First-principles data

Crystal, Symmetry, Functional, ΔE(VB1–VB2) [eV]
B2 O6 Rb3 Sm1, P3̄m1, r2SCAN meta-GGA, 0.18